Simulation summary

According to r2SCAN molecular dynamics, the recoil ejection of Al from the surface of bare Al(100) (kick along the outward normal to the Al atom, which has 12 Al-Al bonds to the surface and lies 2.03 Å below the highest atom, 1.27 nm² cell at 0 K, one trajectory after a recoil of 12.36 eV) has a magnetic moment within the Al's atomic spheres (at 51.96 fs) of 0.00 μB, a magnetic moment within the Al's atomic spheres (at 60.12 fs) of 0.00 μB, a magnetic moment within the Al's atomic spheres (at 70.64 fs) of 0.00 μB, a magnetic moment within the Al's atomic spheres (at 80.14 fs) of 0.00 μB, a magnetic moment within the Al's atomic spheres (at 92.55 fs) of 0.00 μB and a magnetic moment within the Al's atomic spheres (at 106.24 fs) of 0.00 μB.